Simulation summary

SrCu3Ge2 [P63/mmc], Ni substituting for Cu (7-fold site), 1 in 18 / GGA-PBEsol / density of states within about 0.4 eV of the Fermi level: 0.391 states/eV per atom